orthorhombic Ba3SiAlSn2 in Imm2 was studied in BEEF-vdW, where its formation energy equals -0.52 eV per atom.
Within PET-OMat-S (machine-learned potential), monoclinic AgSnBi intermetallic in Cm (remark: without LO-TO splitting) is found to have a highest zone-center phonon of 107 cm⁻¹.
Within PET-OMat-S+D3(BJ) (machine-learned potential), orthorhombic zirconium tin telluride ZrSnTe4 in Cmc21 (uniaxially strained by +1.5% along [010]) is found to have a volume of 30.5 Å³ per atom.
tetragonal Ta12FeOs3 intermetallic in I4/mmm was studied in DFT (PBEsol), where its magnetic moment equals 0.04 μB per atom.
cubic MgTaRh2 intermetallic in Fm-3m was studied in hybrid DFT (HSE06), where its density of states within about 0.2 eV of the Fermi level equals 0.515 states/eV per atom and its mean Fermi velocity equals 4.420 10⁵ m/s.
Within PET-OMat-S (machine-learned potential), monoclinic cadmium manganese selenide CdMnSe2 in Cm (+0.8% isotropic strain within the (001) plane) is found to have an energy relative to the unstrained cell of 0.815 meV/atom and a mean in-plane stress, positive in tension of 0.588 GPa.
Within PET-OMat-S+D3(BJ) (machine-learned potential), Hg4SSeTe2 in C2 is found to have a volume of 31.2 Å³ per atom.
Within DFT (PBEsol), monoclinic Ba2Ir2Al7In intermetallic in P2/m is found to have a formation energy of -0.46 eV per atom.
monoclinic lanthanum yttrium oxide La7YO12 in Pm was studied in DFT (r2SCAN), where its volume equals 15.5 Å³ per atom.
Within MACE-MPA-0 (machine-learned potential), rhombohedral zirconium carbide Zr5C4 in R-3m is found to have a bulk modulus of 194 GPa.
Co3Sn4 in R-3m was studied in PBEsol+SOC, where its magnetic moment equals 0.20 μB per atom.
monoclinic Sr2PtZn intermetallic in P21/m was studied in DFT (r2SCAN), where its formation energy equals -0.64 eV per atom.
Within SevenNet-0 (machine-learned potential), hexagonal copper aluminum gallium oxide Cu4AlGaO7 in P63/mmc is found to have an elastic constant C44 of 16.32 GPa, a Poisson's ratio (Hill average) of 0.425, a longitudinal speed of sound in a polycrystal of 5.699 km/s, a transverse speed of sound in a polycrystal of 2.058 km/s and an elastic Debye temperature of 313.1 K.
Within DFT (r2SCAN), Ba4SnGe3O12 in P1 (+2% biaxial strain in the (001) plane) is found to have an electron effective mass of 0.54 electron masses.
orthorhombic tin lead silicide Sn2Pb5Si in Pmm2 was studied in DFT (PBEsol), where its density of states within about 0.2 eV of the Fermi level equals 0.228 states/eV per atom.
Within DFT (LDA), KSnAs in P63mc (+2% biaxial strain in the (10-10) plane, other dimensions held) is found to have an electron effective mass of 0.11 electron masses.
Within DFT (r2SCAN), rhombohedral yttrium nitride Y4N3 in R-3m (4 GPa) is found to have a lattice constant a of 3.455 Å, a lattice constant c of 34.12 Å, a density of 5.617 g/cm³ and a mean distance to the nearest neighbour of 2.366 Å.
Within DFT (PBEsol), rhombohedral Ba2BiTaO6 is found to have a lowest optical phonon at the zone centre (negative if imaginary) of 20.49 cm⁻¹, a mean electronic relative permittivity of 5.696, a long-wavelength refractive index (mean over directions) of 2.387 and a birefringence (extraordinary less ordinary index) of -0.029.
orthorhombic GdCu2 intermetallic in Imma (+3% isotropic strain within the (001) plane) was studied in hybrid DFT (HSE06), where its calculated band gap equals 0.00 eV.
Within HSE03, rhombohedral platinum nickel sulfide PtNi3S6 in R-3 (50% unlike-species pairs, R-3 ordering) is found to have a calculated band gap of 0.00 eV.
tetragonal ReNi4Pd2Zn intermetallic in P-4m2 was studied in hybrid DFT (HSE06) (remark: doubtful: it includes the strain energy of another functional's geometry), where its formation energy equals 0.03 eV per atom.
Within PET-OMat-S (machine-learned potential), tetragonal lanthanum lutetium nitride LaLuN2 in P4/mmm is found to have an elastic constant C44 of 95.46 GPa, a Poisson's ratio (Hill average) of 0.230, a longitudinal speed of sound in a polycrystal of 5.442 km/s, a transverse speed of sound in a polycrystal of 3.223 km/s and an elastic Debye temperature of 420.0 K.
Within DFT (PBEsol), Ga3Al5PAs7 in Pm (on the lattice of In3Al5PAs7) is found to have an electron effective mass of 0.06 electron masses.
Within HSE06+D3(BJ), trigonal Ti2V2SSe7 in P3m1 is found to have a largest spin moment on one atom of 1.305 μB.